{"compound": "CuHfSnS₄", "space_group": "Imma, No. 74", "method": "r²SCAN", "mean Bader basin volume V_Bader of Cu [Å³]": 14.8, "mean Bader basin volume V_Bader of Hf [Å³]": 12.5, "mean Bader basin volume V_Bader of Sn [Å³]": 16.8, "mean Bader basin volume V_Bader of S [Å³]": 25.7}